## CaC2N2SeS (P-1)
MACE-MPA-0+D3(BJ) (machine-learned potential) results
remark: doubtful: the cell and its end members may not have kept one structure
mixing enthalpy with respect to C2/c CaC2N2S2 and C2/c CaC2N2Se2: 4.763 meV atom⁻¹